DFT results

Formula, Case, Functional, Remark, ¹¹⁵In quadrupolar coupling constant C_Q [MHz]
low-density a-InGaZnO4 (ρ = 4.75 g/cm³), "In atom (bonded to 5 O at 2.11 to 2.29 Å), defect-free, quenched sample 1", LAK on r2SCAN geometries, "such values missed their lab check, which had only other elements; a learned potential made the glass; the sign means little, as η is near 1", -288